Within r²SCAN-D4//PBE0-D3(BJ), gaseous Co(iPr-amd)2 (iPr-amd: N,N'-diisopropylacetamidinate) is found to have an energy of the doublet relative to the quartet of 37.5 kJ/mol. The reaction Mo(C6H6)2 → C12H11Mo* + H* (by C-H scission) at a full inhibitor layer of butanethiol (bound by BuSH → C4H9S* + ½ H2; 5.9 per nm²) on Mo (110), bare (1.54 nm² supercell, gas pressure 10 Pa) was studied in transition-state theory on optB88-vdW//r²SCAN+rVV10 (remark: not checked against measurements; a structure isn't fully relaxed; from a constrained structure, not a true saddle; the final products' energy is unknown; the inhibitors move aside, over an unknown barrier; with estimated vibrations), where its log10 of the site-normalised net rate (s⁻¹) at 150 °C, parallel reactions not considered equals -77.0, its log10 of the site-normalised net rate (s⁻¹) at 250 °C, parallel reactions not considered equals -62.4 and its log10 of the site-normalised net rate (s⁻¹) at 350 °C, parallel reactions not considered equals -52.5. one Sn atom on free-standing single-layer h-BN with an SW (55-77) defect (adsorption site on approach from below) was studied in r²SCAN+rVV10 (remark: this method missed its lab check; the atom heals the defect), where its z coordinate relative to the sheet's mid-plane equals -2.72 Å. A Mo dopant on a W site (MoW) in tungsten semicarbide (space group P3̄1m) was studied in r2SCAN (remark: not checked against measurements), where its solution energy of Mo relative to bulk Mo and bulk W equals -0.24 eV. SiH₃N(CH₃)₂(ads) on the mixed Si–Ti termination of C54-TiSi₂(131) (unit cell edges a < b < c) was studied in RPBE//rev-vdW-DF2 (remark: the same calculation in rev-vdW-DF2 missed its lab check; some starts fell apart, so it may be short-lived), where its E_ads (negative if bound) equals -0.63 eV and its formation energy ΔEf with respect to gaseous CH₄, NH₃, SiH₄ and H₂ equals 1.50 eV. Within r²SCAN+rVV10 on r²SCAN geometries, interstitial Na in amorphous ZrO₂ (net charge +1, mean of the cells) (remark: not checked against measurements; a learned potential made the glass; a lower path may be missing) is found to have an overall barrier to travel 10 Å from the most stable position of 3.09 eV. Within LDA, t-Hf₀.₅Zr₀.₅O₂ (space group P42/nmc) co-doped with 6.25% Al and 3.12% Ce on cation sites plus 1.56% compensating V_O per O site (zero stress, one Zr₁₅Hf₁₄Al₂CeO₆₃ special quasirandom structure (SQS)) (remark: the same calculation in r2SCAN+rVV10 missed its lab check; the tetragonal cell is distorted, and is tetragonal only on average; the cell is held, and may deform if free) is found to have a mean static dielectric constant at fixed strain of 33.1, a smallest principal value of εr^S (static) of 20.7, a middle principal static relative permittivity at fixed strain of 37.7 and a largest principal static εr at constant strain of 40.9. Within RPBE + defect scattering theory, off-center C on Al's site in YAl₃ (space group P6₃/mmc) (remark: not checked against measurements; another form has nearly the same energy) is found to have an orientationally averaged specific residual resistivity (dilute limit) of 34.8 μΩ cm per at.%. Cu_5 on TiN(111):NH, with NH in all sites of the next N layer (most stable isomer lying flat on the surface) was studied in r²SCAN+rVV10 (remark: a lower flat form between the capping groups may have been missed; an idealized termination), where its minimum Cu-Cu interatomic distance in the cluster equals 2.28 Å, its d_min to surface H equals 2.35 Å, its net atomic charge summed over the cluster, Bader method equals -0.27 e, its total Hirshfeld spin moment of the cluster equals 0.0 μ_B and its cluster–support adhesion energy, E_adh (gas-phase cluster fixed in the adsorbed geometry as reference, positive for binding) equals 1.62 eV. Within HSE06 on r²SCAN+rVV10 geometries, polar orthorhombic (Pca21) ZrO₂ with Sb on 12.5% of the cation sites and compensating vacancies on 3.12% of the O sites (stress-free, one Zr₂₈Sb₄O₆₂ SQS, homogeneous ferroelectric reversal, oxygen shifting across the cation planes via the Pbcm phase) (remark: not checked against measurements) is found to have a ferroelectric switching barrier of 192.6 meV per formula unit. the Si_2O≡Si• center near the interface in model 2 of HfO₂/SiO₂ on Si(001) (interface 4 (lower Si(001) face in contact with SiO₂), 0.6 Å into the Si) was studied in r2SCAN (remark: one site in one model; shallow levels aren't counted), where its stable defect charge state q from VBM to CBM of Si equals 0.00 e. a pair of neutral Ge and Pt atoms in vacuum (lowest state found, referenced to the free atoms) was studied in scalar-relativistic ωB97M-V (remark: not checked against measurements; lacks spin-orbit coupling, which matters here), where its pair potential V(r) at r = 1.6 Å equals 6.350 eV, its pair potential V(r) at r = 1.8 Å equals -1.319 eV and its pair potential V(r) at r = 2 Å equals -3.863 eV.